Computed values

the reaction Hf(cyclo[C(CH2)CHCHCHCH])(MeCp)* → Hf(MeCp)* + cyclo[C(CH2)CHCHCHCH]* on Hf/N-terminated HfN(100) by rev-vdW-DF2 (remark: the barrier may be far too high, as the path may not begin at the reactant's lowest pose; DFT didn't follow the whole path) → Hf-C bond length in the transition state (breaking bond) 3.41 Å, rigid-slab imaginary frequency at the first-order saddle point, given as a positive number 72 cm^-1, total net Bader charge of the adsorbed species in the TS geometry -1.01 e, ΔE$_{ZPE}$‡ for the forward reaction -0.01 eV